Relaxed structures from a DFT study of B on Si's site next to Sc on Si's site in SiC (P63mc)

They can include metastable forms and reference structures, such as a clean host or a free molecule. Learned potentials proposed many of the starting structures, and made any amorphous part.

A periodic cell (BC200ScSi198, charge -1, net moment 1 μB), relaxed in DD-r2SCAN (15.1% exact exchange):
400
Lattice="15.3472 0 0 -7.6736 13.291 0 0 0 20.0951" pbc="T T T"
Si -0.001 0.003 0.003
Si 3.069 0.002 0.001
Si 6.138 0.001 0
Si 9.208 0.001 -0.001
Si 12.278 0.003 0.004
Si -1.535 2.659 0.004
Si 1.533 2.659 0.003
Si 4.603 2.659 0.001
Si 7.673 2.659 0
Si 10.745 2.658 0.004
Si -3.068 5.316 0.003
Si -0.001 5.316 0.003
Si 3.069 5.317 0.001
Si 6.138 5.317 0
Si 9.208 5.317 0.001
Si -4.605 7.975 -0.001
Si -1.534 7.974 0.001
Si 1.534 7.974 0.001
Si 4.604 7.975 0
Si 7.673 7.975 -0.001
Si -6.14 10.634 -0.001
Si -3.07 10.633 0
Si 0 10.633 0
Si 3.069 10.633 0
Si 6.138 10.634 0.001
C 0 0.003 1.887
C 3.069 0.003 1.884
C 6.138 0.001 1.883
C 9.207 0 1.882
C 12.278 0.005 1.889
C -1.533 2.66 1.886
C 1.532 2.659 1.886
C 4.602 2.658 1.885
C 7.673 2.659 1.883
C 10.747 2.658 1.889
C -3.067 5.316 1.887
C -0.001 5.315 1.886
C 3.069 5.317 1.883
C 6.139 5.317 1.883
C 9.208 5.317 1.883
C -4.604 7.975 1.882
C -1.533 7.974 1.884
C 1.533 7.974 1.885
C 4.604 7.975 1.883
C 7.673 7.975 1.883
C -6.139 10.633 1.882
C -3.069 10.634 1.883
C 0 10.633 1.883
C 3.069 10.633 1.883
C 6.139 10.634 1.883
Si -0.003 1.777 2.526
Si 3.064 1.775 2.52
Si 6.137 1.773 2.513
Si 9.209 1.772 2.513
Si 12.287 1.778 2.531
Si -1.532 4.426 2.526
Si 1.534 4.43 2.518
Si 4.603 4.431 2.513
Si 7.674 4.431 2.513
Si 10.744 4.431 2.515
Si -3.069 7.089 2.512
Si 0 7.084 2.52
Si 3.069 7.089 2.513
Si 6.139 7.089 2.513
Si 9.209 7.089 2.513
Si -4.604 9.747 2.512
Si -1.535 9.746 2.513
Si 1.534 9.746 2.513
Si 4.604 9.748 2.513
Si 7.673 9.748 2.513
Si -6.138 12.406 2.512
Si -3.071 12.406 2.513
Si -0.001 12.405 2.513
Si 3.069 12.406 2.513
Si 6.139 12.406 2.515
C -0.003 1.777 4.415
C 3.061 1.778 4.409
C 6.137 1.773 4.401
C 9.208 1.772 4.398
C 12.294 1.782 4.427
C -1.533 4.427 4.415
C 1.536 4.432 4.4
C 4.605 4.431 4.401
C 7.674 4.431 4.402
C 10.743 4.432 4.401
C -3.069 7.092 4.396
C 0 7.08 4.409
C 3.07 7.09 4.401
C 6.139 7.089 4.402
C 9.208 7.089 4.402
C -4.604 9.748 4.399
C -1.535 9.746 4.402
C 1.534 9.746 4.401
C 4.604 9.748 4.402
C 7.674 9.748 4.402
C -6.136 12.404 4.396
C -3.071 12.407 4.402
C -0.001 12.405 4.401
C 3.068 12.406 4.398
C 6.14 12.405 4.401
Si 0.004 0.001 5.021
Si 3.066 0.006 5.025
Si 6.137 0.001 5.023
Si 9.208 0.001 5.023
Si 12.278 0.003 5.024
Si 4.599 2.658 5.024
Si 7.673 2.658 5.023
Si 10.745 2.658 5.024
Si -3.067 5.321 5.021
Si 3.067 5.316 5.024
Si 6.138 5.316 5.023
Si 9.21 5.316 5.025
Si -4.603 7.976 5.022
Si -1.532 7.97 5.025
Si 1.532 7.971 5.024
Si 4.603 7.975 5.023
Si 7.674 7.976 5.024
Si -6.138 10.635 5.022
Si -3.07 10.633 5.023
Si -0.001 10.632 5.023
Si 3.068 10.634 5.023
Si 6.139 10.636 5.025
Si -1.511 2.672 5.101
Si 1.521 2.67 5.054
Si 0.003 5.3 5.054
C 3.059 0.014 6.907
C 6.136 0.001 6.907
C 9.207 0 6.906
C 12.276 0.003 6.894
C 1.462 2.712 6.928
C 4.593 2.66 6.904
C 7.67 2.658 6.904
C 10.744 2.656 6.894
C 0.01 5.228 6.928
C -3.072 5.332 6.89
C 3.073 5.319 6.905
C 6.139 5.317 6.906
C 9.209 5.317 6.909
C -4.604 7.978 6.903
C -1.529 7.96 6.907
C 1.531 7.965 6.904
C 4.604 7.975 6.906
C 7.674 7.976 6.907
C -6.137 10.632 6.903
C -3.07 10.633 6.906
C -0.002 10.631 6.907
C 3.067 10.631 6.904
C 6.139 10.634 6.909
C -7.662 13.282 6.89
C -1.442 2.713 7.023
Si 1.512 0.926 7.523
Si 4.597 0.89 7.532
Si 7.672 0.886 7.534
Si 10.748 0.89 7.532
Si 13.832 0.864 7.532
Si 3.039 3.545 7.523
Si 6.132 3.544 7.533
Si 9.209 3.543 7.539
B 0.076 3.589 7.5
Si 12.268 3.573 7.532
Si -1.512 6.164 7.523
Si 1.52 6.176 7.523
Si 4.602 6.202 7.533
Si 7.674 6.202 7.535
Si 10.746 6.208 7.537
Si -3.066 8.854 7.533
Si 0 8.854 7.532
Si 3.065 8.856 7.533
Si 6.138 8.862 7.536
Si 9.211 8.863 7.534
Si -4.609 11.526 7.533
Si -1.536 11.519 7.534
Si 1.534 11.518 7.534
Si 4.603 11.522 7.539
Si 7.679 11.519 7.537
C 0.329 3.735 9.169
C 13.809 0.674 9.361
C 1.527 0.882 9.42
C 4.602 0.884 9.424
C 7.668 0.884 9.425
C 10.74 0.885 9.422
C 6.136 3.546 9.423
C 9.169 3.543 9.427
C 3.111 3.553 9.418
C 12.092 3.649 9.361
C -1.543 6.199 9.42
C 1.562 6.235 9.418
C 4.609 6.206 9.424
C 7.67 6.205 9.425
C 10.723 6.237 9.426
C -3.071 8.863 9.424
C -0.003 8.861 9.424
C 3.069 8.858 9.423
C 6.138 8.857 9.425
C 9.207 8.861 9.424
C -4.604 11.517 9.424
C -1.537 11.518 9.425
C 1.53 11.516 9.425
C 4.582 11.487 9.427
C 7.693 11.485 9.426
Sc -1.437 2.715 9.806
Si 9.208 0.001 10.043
Si 1.595 2.651 10.025
Si 4.619 2.655 10.045
Si 7.66 2.657 10.046
Si 10.717 2.67 10.038
Si 3.08 5.323 10.043
Si 6.139 5.317 10.044
Si 9.203 5.318 10.042
Si 12.242 5.332 10.042
Si 0.024 5.373 10.025
Si -4.612 7.986 10.047
Si -1.54 7.974 10.042
Si 1.539 7.99 10.045
Si 4.604 7.976 10.044
Si 7.673 7.975 10.044
Si -6.134 10.621 10.047
Si -3.07 10.633 10.044
Si -0.003 10.633 10.045
Si 3.061 10.623 10.046
Si 6.137 10.629 10.042
Si -4.608 13.288 10.042
Si -1.537 13.289 10.045
Si 4.601 13.264 10.038
Si 7.669 13.254 10.042
C 3.067 -0.001 11.929
C 6.137 -0.001 11.931
C 9.206 0 11.93
C 1.531 2.662 11.913
C 4.605 2.657 11.931
C 7.669 2.656 11.933
C 10.738 2.659 11.928
C 0.001 5.313 11.913
C 3.071 5.318 11.928
C 6.138 5.316 11.93
C 9.206 5.317 11.93
C 12.273 5.321 11.931
C -4.606 7.979 11.933
C -1.537 7.974 11.928
C 1.533 7.977 11.931
C 4.603 7.975 11.93
C 7.673 7.975 11.93
C -6.137 10.631 11.933
C -3.071 10.633 11.931
C -0.002 10.633 11.931
C 3.065 10.631 11.933
C 6.138 10.632 11.93
C 4.601 13.288 11.928
C 7.675 13.286 11.931
C -1.527 2.663 12.006
Si 12.294 1.782 12.545
Si 1.533 4.43 12.548
Si -0.016 1.777 12.555
Si 3.066 1.773 12.553
Si 6.138 1.771 12.561
Si 9.211 1.774 12.557
Si -1.539 4.415 12.555
Si 4.604 4.43 12.557
Si 7.674 4.429 12.557
Si 10.744 4.428 12.555
Si -3.072 7.086 12.558
Si -0.002 7.086 12.553
Si 3.068 7.09 12.557
Si 6.138 7.089 12.557
Si 9.208 7.088 12.557
Si -4.605 9.747 12.562
Si -1.536 9.746 12.557
Si 1.533 9.748 12.561
Si 4.603 9.748 12.557
Si 7.673 9.748 12.557
Si -6.143 12.405 12.558
Si -3.071 12.405 12.557
Si 0 12.406 12.557
Si 3.071 12.407 12.557
Si 6.137 12.408 12.555
C 3.068 1.773 14.446
C 9.206 1.772 14.45
C 1.532 4.43 14.444
C 4.603 4.431 14.448
C 7.673 4.43 14.449
C 0 7.088 14.446
C 3.069 7.089 14.448
C 6.138 7.089 14.449
C 9.207 7.089 14.45
C -1.536 9.747 14.449
C 4.603 9.747 14.449
C 7.673 9.747 14.45
C -3.07 12.405 14.449
C -0.001 12.405 14.45
C 3.067 12.404 14.45
C 0.011 1.766 14.456
C 6.137 1.772 14.451
C 12.269 1.768 14.452
C -1.535 4.444 14.456
C 10.743 4.43 14.45
C -3.071 7.091 14.451
C -4.605 9.747 14.452
C 1.533 9.747 14.451
C -6.138 12.403 14.451
C 6.138 12.406 14.45
Si 0.001 0.001 15.071
Si 3.068 0 15.068
Si 6.138 0 15.07
Si 9.208 0.001 15.069
Si 12.275 0.003 15.069
Si -1.535 2.659 15.055
Si 1.533 2.656 15.07
Si 4.602 2.658 15.068
Si 7.674 2.658 15.069
Si 10.744 2.656 15.069
Si -3.069 5.318 15.071
Si -0.003 5.317 15.07
Si 3.066 5.315 15.067
Si 6.138 5.316 15.069
Si 9.21 5.315 15.069
Si -4.605 7.975 15.07
Si -1.536 7.974 15.068
Si 1.533 7.974 15.068
Si 4.603 7.975 15.069
Si 7.673 7.975 15.069
Si -6.14 10.633 15.07
Si -3.07 10.633 15.07
Si -0.001 10.633 15.07
Si 3.069 10.634 15.069
Si 6.138 10.636 15.069
C -0.001 -0.001 16.957
C 3.069 0.001 16.954
C 6.138 0 16.955
C 9.208 0 16.955
C 12.277 -0.001 16.957
C -1.535 2.659 16.95
C 1.536 2.66 16.956
C 4.603 2.659 16.954
C 7.673 2.659 16.955
C 10.742 2.659 16.957
C -3.071 5.317 16.957
C 0.001 5.317 16.956
C 3.068 5.317 16.953
C 6.138 5.317 16.954
C 9.208 5.317 16.955
C -4.605 7.975 16.956
C -1.535 7.974 16.954
C 1.534 7.974 16.954
C 4.603 7.975 16.954
C 7.673 7.975 16.954
C -6.14 10.633 16.956
C -3.07 10.633 16.955
C -0.001 10.633 16.955
C 3.069 10.633 16.955
C 6.138 10.633 16.956
Si 1.533 0.887 17.583
Si 4.603 0.887 17.583
Si 7.673 0.887 17.583
Si 10.744 0.887 17.584
Si 13.812 0.888 17.582
Si -0.002 3.544 17.582
Si 3.068 3.545 17.584
Si 6.138 3.544 17.583
Si 9.209 3.544 17.585
Si 12.279 3.544 17.582
Si -1.535 6.202 17.583
Si 1.534 6.202 17.584
Si 4.603 6.203 17.582
Si 7.673 6.203 17.583
Si 10.743 6.202 17.585
Si -3.07 8.86 17.583
Si 0 8.861 17.583
Si 3.068 8.861 17.583
Si 6.138 8.861 17.583
Si 9.208 8.861 17.583
Si -4.605 11.52 17.583
Si -1.535 11.519 17.583
Si 1.534 11.52 17.583
Si 4.604 11.521 17.585
Si 7.672 11.52 17.585
C 1.534 0.887 19.474
C 4.604 0.887 19.473
C 7.673 0.887 19.473
C 10.743 0.887 19.475
C 13.812 0.888 19.475
C -0.001 3.545 19.474
C 3.069 3.545 19.475
C 6.138 3.545 19.473
C 9.209 3.544 19.476
C 12.278 3.544 19.475
C -1.535 6.203 19.474
C 1.534 6.203 19.475
C 4.603 6.203 19.473
C 7.673 6.203 19.473
C 10.743 6.202 19.475
C -3.069 8.861 19.473
C 0 8.861 19.473
C 3.069 8.861 19.473
C 6.138 8.861 19.473
C 9.208 8.861 19.473
C -4.604 11.52 19.473
C -1.535 11.519 19.473
C 1.534 11.519 19.473
C 4.604 11.52 19.476
C 7.673 11.52 19.475

A periodic cell (BC200ScSi198, charge -2), relaxed in DD-r2SCAN (15.1% exact exchange):
400
Lattice="15.3472 0 0 -7.6736 13.291 0 0 0 20.0951" pbc="T T T"
Si -0.001 0.003 0.004
Si 3.069 0.002 0.002
Si 6.138 0.001 0
Si 9.208 0 0
Si 12.278 0.002 0.004
Si -1.534 2.659 0.005
Si 1.533 2.659 0.005
Si 4.602 2.659 0.003
Si 7.673 2.659 0.001
Si 10.745 2.658 0.004
Si -3.068 5.315 0.004
Si -0.001 5.315 0.005
Si 3.069 5.316 0.003
Si 6.138 5.317 0.001
Si 9.208 5.317 0.001
Si -4.604 7.974 0
Si -1.534 7.974 0.002
Si 1.534 7.973 0.003
Si 4.604 7.974 0.001
Si 7.673 7.975 0
Si -6.139 10.633 0
Si -3.07 10.633 0
Si 0 10.632 0
Si 3.069 10.632 0.001
Si 6.139 10.633 0.001
C 0 0.003 1.886
C 3.069 0.002 1.883
C 6.138 0 1.882
C 9.207 0 1.881
C 12.278 0.003 1.888
C -1.534 2.659 1.886
C 1.532 2.659 1.886
C 4.602 2.658 1.885
C 7.672 2.658 1.882
C 10.745 2.657 1.888
C -3.067 5.315 1.886
C -0.001 5.314 1.886
C 3.069 5.316 1.884
C 6.138 5.317 1.883
C 9.208 5.317 1.883
C -4.605 7.975 1.881
C -1.533 7.974 1.883
C 1.533 7.973 1.885
C 4.604 7.975 1.883
C 7.673 7.975 1.883
C -6.139 10.633 1.881
C -3.069 10.633 1.882
C -0.001 10.632 1.882
C 3.069 10.632 1.882
C 6.139 10.633 1.883
Si -0.004 1.778 2.53
Si 3.063 1.776 2.523
Si 6.136 1.773 2.515
Si 9.208 1.772 2.513
Si 12.286 1.777 2.531
Si -1.532 4.425 2.53
Si 1.533 4.43 2.523
Si 4.602 4.431 2.517
Si 7.674 4.431 2.515
Si 10.744 4.431 2.516
Si -3.068 7.089 2.513
Si -0.001 7.082 2.523
Si 3.068 7.087 2.517
Si 6.138 7.089 2.515
Si 9.209 7.088 2.514
Si -4.604 9.747 2.513
Si -1.535 9.745 2.515
Si 1.534 9.745 2.515
Si 4.604 9.747 2.515
Si 7.673 9.748 2.514
Si -6.138 12.406 2.513
Si -3.071 12.406 2.515
Si -0.001 12.405 2.514
Si 3.069 12.406 2.513
Si 6.139 12.406 2.516
C -0.004 1.777 4.414
C 3.061 1.777 4.409
C 6.136 1.773 4.401
C 9.205 1.77 4.396
C 12.29 1.78 4.421
C -1.533 4.425 4.414
C 1.536 4.431 4.401
C 4.604 4.431 4.402
C 7.674 4.431 4.402
C 10.743 4.431 4.399
C -3.069 7.092 4.395
C 0 7.079 4.409
C 3.07 7.089 4.402
C 6.139 7.089 4.403
C 9.209 7.089 4.402
C -4.604 9.747 4.399
C -1.535 9.745 4.402
C 1.533 9.744 4.401
C 4.604 9.747 4.402
C 7.674 9.747 4.402
C -6.136 12.404 4.395
C -3.071 12.406 4.402
C -0.002 12.404 4.401
C 3.066 12.404 4.396
C 6.139 12.405 4.399
Si 0.005 0.003 5.023
Si 3.065 0.007 5.029
Si 6.136 0.001 5.025
Si 9.207 0 5.024
Si 12.276 0.003 5.024
Si 4.596 2.658 5.029
Si 7.672 2.657 5.024
Si 10.744 2.656 5.024
Si -3.064 5.319 5.023
Si 3.064 5.314 5.031
Si 6.137 5.315 5.027
Si 9.211 5.315 5.028
Si -4.601 7.975 5.024
Si -1.531 7.968 5.029
Si 1.53 7.969 5.029
Si 4.602 7.975 5.027
Si 7.674 7.975 5.026
Si -6.137 10.636 5.024
Si -3.069 10.633 5.025
Si -0.001 10.631 5.025
Si 3.067 10.633 5.024
Si 6.139 10.637 5.028
Si -1.516 2.67 5.111
Si 1.519 2.671 5.066
Si 0.003 5.297 5.066
C 3.059 0.014 6.907
C 6.136 0.001 6.907
C 9.206 -0.001 6.905
C 1.461 2.714 6.93
C 4.592 2.661 6.906
C 7.668 2.658 6.904
C 10.738 2.655 6.89
C 0.011 5.225 6.93
C -3.071 5.332 6.886
C 3.072 5.319 6.908
C 6.139 5.317 6.908
C 9.21 5.317 6.909
C -4.604 7.978 6.903
C -1.528 7.96 6.907
C 1.531 7.964 6.906
C 4.605 7.975 6.908
C 7.675 7.976 6.908
C -6.136 10.632 6.903
C -3.07 10.633 6.906
C -0.001 10.63 6.907
C 3.066 10.629 6.904
C 6.14 10.634 6.909
C -7.661 13.282 6.886
C 4.598 13.289 6.89
C -1.46 2.702 7.008
Si 1.509 0.933 7.529
Si 4.596 0.892 7.534
Si 7.672 0.887 7.535
Si 10.749 0.89 7.53
Si 13.829 0.87 7.529
Si 3.031 3.544 7.537
Si 6.13 3.542 7.535
Si 9.209 3.541 7.539
B 0.081 3.592 7.548
Si 12.272 3.567 7.529
Si -1.507 6.157 7.529
Si 1.515 6.17 7.537
Si 4.599 6.2 7.536
Si 7.675 6.202 7.537
Si 10.75 6.206 7.538
Si -3.063 8.853 7.534
Si 0 8.851 7.534
Si 3.063 8.854 7.535
Si 6.138 8.863 7.537
Si 9.212 8.863 7.535
Si -4.608 11.529 7.534
Si -1.536 11.519 7.534
Si 1.534 11.518 7.535
Si 4.602 11.522 7.539
Si 7.679 11.524 7.538
C 0.23 3.677 9.219
C 13.816 0.643 9.345
C 12.069 3.67 9.345
C 1.532 0.889 9.42
C 4.607 0.885 9.425
C 7.671 0.884 9.425
C 10.744 0.887 9.421
C 3.121 3.547 9.425
C 6.14 3.545 9.425
C 9.164 3.543 9.427
C -1.534 6.199 9.42
C 1.562 6.246 9.425
C 4.61 6.206 9.426
C 7.671 6.206 9.426
C 10.722 6.244 9.427
C -3.068 8.864 9.425
C 0 8.864 9.425
C 3.071 8.862 9.425
C 6.14 8.857 9.426
C 9.209 8.862 9.425
C -4.601 11.519 9.425
C -1.535 11.519 9.425
C 1.531 11.518 9.425
C 4.581 11.482 9.427
C 7.699 11.48 9.427
Sc -1.489 2.685 9.854
Si 3.061 0.008 10.038
Si 6.137 0 10.043
Si 9.213 0.003 10.041
Si 1.547 2.698 9.992
Si 4.616 2.661 10.043
Si 7.66 2.659 10.045
Si 10.718 2.679 10.031
Si 0.04 5.308 9.992
Si 3.072 5.318 10.037
Si 6.139 5.317 10.042
Si 9.207 5.319 10.04
Si 12.25 5.336 10.031
Si -4.609 7.988 10.045
Si -1.533 7.964 10.038
Si 1.543 7.984 10.043
Si 4.604 7.975 10.042
Si 7.675 7.976 10.043
Si -6.13 10.622 10.045
Si -3.069 10.634 10.042
Si -0.001 10.632 10.043
Si 3.063 10.621 10.045
Si 6.14 10.631 10.04
Si 4.61 13.26 10.031
Si 7.676 13.258 10.031
C 3.069 0.001 11.928
C 6.139 0 11.931
C 9.208 0 11.93
C 1.531 2.664 11.909
C 4.607 2.657 11.932
C 7.67 2.656 11.933
C 10.739 2.659 11.928
C -3.072 5.321 11.929
C 0.003 5.311 11.909
C 3.071 5.318 11.929
C 6.139 5.317 11.93
C 9.208 5.317 11.93
C -4.604 7.98 11.934
C -1.535 7.974 11.928
C 1.535 7.978 11.932
C 4.604 7.976 11.93
C 7.674 7.975 11.93
C -6.135 10.631 11.934
C -3.069 10.634 11.931
C -0.001 10.633 11.931
C 3.065 10.631 11.933
C 6.139 10.633 11.93
C -7.671 13.287 11.929
C 4.602 13.288 11.928
C -1.533 2.659 12.05
Si 3.059 1.779 12.543
Si 1.528 4.427 12.543
Si 0.001 7.077 12.543
Si -0.01 1.782 12.554
Si 6.137 1.772 12.559
Si 9.212 1.775 12.554
Si 12.292 1.781 12.555
Si -1.532 4.417 12.554
Si 4.602 4.43 12.553
Si 7.675 4.43 12.555
Si 10.748 4.428 12.552
Si -3.069 7.084 12.554
Si 3.067 7.087 12.553
Si 6.139 7.089 12.554
Si 9.21 7.088 12.555
Si -4.603 9.748 12.56
Si -1.534 9.744 12.554
Si 1.534 9.746 12.559
Si 4.604 9.749 12.555
Si 7.674 9.749 12.555
Si -6.143 12.408 12.554
Si -3.072 12.407 12.554
Si 0.001 12.406 12.555
Si 3.073 12.407 12.554
Si 6.139 12.411 12.552
C 3.07 1.773 14.444
C 1.533 4.43 14.446
C 4.604 4.431 14.448
C 7.674 4.431 14.449
C -3.071 7.092 14.45
C 0.001 7.089 14.444
C 3.07 7.089 14.448
C 6.139 7.089 14.449
C 9.208 7.089 14.45
C -1.535 9.747 14.449
C 4.604 9.747 14.449
C 7.674 9.747 14.45
C -6.137 12.403 14.45
C -3.07 12.405 14.449
C -0.001 12.405 14.449
C 0.014 1.765 14.461
C 6.138 1.772 14.452
C 9.205 1.772 14.45
C 12.264 1.765 14.462
C -1.534 4.447 14.461
C 10.744 4.43 14.451
C -4.604 9.747 14.452
C 1.534 9.747 14.452
C 3.067 12.403 14.45
C 6.139 12.407 14.451
Si 0.003 0.002 15.07
Si 3.068 0.002 15.065
Si 6.138 0 15.068
Si 9.209 0.001 15.067
Si 12.275 0.002 15.071
Si -1.534 2.659 15.05
Si 1.535 2.657 15.068
Si 4.602 2.658 15.065
Si 7.674 2.658 15.068
Si 10.743 2.656 15.071
Si -3.067 5.318 15.07
Si -0.002 5.317 15.068
Si 3.066 5.315 15.065
Si 6.138 5.316 15.067
Si 9.211 5.315 15.067
Si -4.603 7.975 15.068
Si -1.534 7.973 15.065
Si 1.533 7.973 15.065
Si 4.603 7.975 15.067
Si 7.674 7.975 15.067
Si -6.139 10.634 15.068
Si -3.069 10.633 15.068
Si -0.001 10.633 15.068
Si 3.069 10.634 15.068
Si 6.139 10.637 15.067
C 3.069 0.001 16.953
C 6.138 0 16.955
C 9.208 0 16.955
C -1.535 2.659 16.95
C 1.537 2.66 16.958
C 4.603 2.659 16.954
C 7.673 2.659 16.955
C 10.741 2.66 16.959
C -3.072 5.318 16.959
C 0.002 5.318 16.958
C 3.069 5.317 16.954
C 6.138 5.317 16.954
C 9.208 5.317 16.955
C -4.605 7.975 16.955
C -1.534 7.974 16.953
C 1.534 7.974 16.954
C 4.604 7.975 16.954
C 7.673 7.975 16.954
C -6.139 10.633 16.955
C -3.069 10.633 16.955
C 0 10.633 16.955
C 3.07 10.632 16.955
C 6.139 10.633 16.955
C -7.674 13.289 16.959
C 4.604 13.289 16.959
Si 1.533 0.888 17.583
Si 4.603 0.887 17.582
Si 7.673 0.887 17.582
Si 10.744 0.887 17.584
Si 13.812 0.888 17.582
Si -0.002 3.544 17.582
Si 3.068 3.545 17.584
Si 6.138 3.544 17.582
Si 9.209 3.545 17.585
Si 12.279 3.543 17.582
Si -1.534 6.201 17.583
Si 1.534 6.202 17.584
Si 4.603 6.202 17.582
Si 7.673 6.202 17.582
Si 10.743 6.202 17.585
Si -3.069 8.86 17.582
Si 0 8.86 17.582
Si 3.068 8.86 17.582
Si 6.138 8.861 17.582
Si 9.208 8.861 17.582
Si -4.605 11.52 17.582
Si -1.535 11.519 17.583
Si 1.535 11.519 17.582
Si 4.604 11.52 17.585
Si 7.673 11.52 17.585
C 1.535 0.887 19.474
C 4.604 0.887 19.473
C 7.673 0.886 19.473
C 10.743 0.886 19.475
C 13.812 0.887 19.475
C -0.001 3.544 19.474
C 3.069 3.545 19.475
C 6.138 3.545 19.473
C 9.208 3.544 19.476
C 12.278 3.544 19.475
C -1.535 6.203 19.474
C 1.535 6.202 19.475
C 4.604 6.203 19.473
C 7.673 6.203 19.473
C 10.743 6.202 19.475
C -3.069 8.861 19.473
C 0 8.861 19.473
C 3.069 8.86 19.473
C 6.138 8.861 19.473
C 9.208 8.861 19.473
C -4.604 11.52 19.473
C -1.535 11.519 19.473
C 1.534 11.519 19.473
C 4.604 11.519 19.476
C 7.673 11.519 19.475
